Calculated properties

OH-terminated α-cristobalite SiO₂(101) bearing 4.9 single Si–OH groups per square nanometer, Si atom (in Cl5Si2; bonded to 2 Cl and Si, and to O of the surface) of the adsorbed product of the step O-H* + Si2Cl6 → O-Si(SiCl3)Cl2* + HCl (SiCl3 = trichlorosilyl), adsorbed at a surface density of 0.61 × 10¹⁴ per cm² | PBEsol ΔSCF on r²SCAN+rVV10 geometries (remark: not checked against measurements; the product may have lower forms) | chemical shift ΔEb of the silicon 2p3/2 binding energy relative to silicon bonded to 3 chlorine atoms and to silicon in Si₂Cl₆ vapour -0.56 eV
clean Si(100)-p(2×2) with buckled dimers, Si atom (bonded to 4 I) of intact adsorbed SiI4, adsorbed at a surface density of 0.85 × 10¹⁴ per cm² | r²SCAN ΔSCF on r²SCAN+rVV10 geometries (remark: not checked against measurements; at best metastable, as a reacted form is lower; less sure, as electrons probably drifted into a level that the hole pulls down) | Si 2p3/2 binding energy shift relative to Si bonded to 4 I in gas-phase SiI₄ -1.88 eV | screening term in ΔEB(Si 2p3/2) relative to Si bound to 4 I in SiI₄(g) -2.31 eV
Ir(111)-(2×2) with 0.25 ML of O in fcc sites, Si atom (bonded to 3 N and H) of intact adsorbed SiH(NMe2)3, adsorbed at a surface density of 0.98 × 10¹⁴ per cm² | PBEsol ΔSCF on r²SCAN+rVV10 geometries (remark: not checked against measurements; at best metastable, as a reacted form is lower) | core-level Si 2p3/2 binding-energy shift (relative to Si bonded to H and 3 N in gaseous SiH(NMe2)3, after adding the adsorbate-free surface's work function) 0.53 eV